Computed values

Formula & Space group & Functional & Result \\
\hline
orthorhombic ZnFeSnO4 & Imma, #74 & r²SCAN+U & magnitude of the Fe spin magnetic moment with spin-orbit coupling 3.47 μB \\
trigonal SrRhSbO6 & P312, #149 & DFT (r2SCAN) & magnitude of the Rh spin magnetic moment with spin-orbit coupling 0.90 μB \\
Ca2ZrWO6 & P21/c & r²SCAN+U & magnitude of the W spin magnetic moment with spin-orbit coupling 0.89 μB \\
CuZrTe2 & P21/m & r²SCAN+rVV10 & magnitude of the Zr spin magnetic moment with spin-orbit coupling 0.24 μB \\
monoclinic Ni3Pa2O8 & C2/m, #12 & r²SCAN+U & magnitude of the Ni spin magnetic moment with spin-orbit coupling 1.67 μB \\
Cs2TaI5Cl & I4mm & r²SCAN+rVV10 & magnitude of the Ta spin magnetic moment with spin-orbit coupling 0.49 μB \\
CsPu2Br6 & C2/m & r²SCAN+rVV10 & magnitude of the Pu spin magnetic moment with spin-orbit coupling 5.02 μB; total spin moment (SOC included) 10.72 μB per formula unit \\
quaternary Heusler MnCoRhSn & - & DFT (r2SCAN) & magnitude of the Mn spin magnetic moment with spin-orbit coupling 3.72 μB; magnitude of the Co spin magnetic moment with spin-orbit coupling 1.40 μB; magnitude of the Rh spin magnetic moment with spin-orbit coupling 0.28 μB; total spin moment (SOC included) 5.16 μB per formula unit \\